* non-crystalline InGaZnO4 formed by cooling at 3 kelvin per picosecond, Ga atom (bonded to 5 O; 1.60 Å from the defect) at an O vacancy holding one H (charge +1; as H on metal; the missing O was bonded to 3 Ga; nearest metals Ga at 1.6 Å, Ga at 2.1 Å, Ga at 2.7 Å, Ga at 2.8 Å and In at 3.3 Å): HSE06 on r2SCAN geometries (remark: such values missed their lab check; a learned potential made the glass; includes a lasting rearrangement of the glass) ⁷¹Ga quadrupolar coupling constant C_Q -9.2 MHz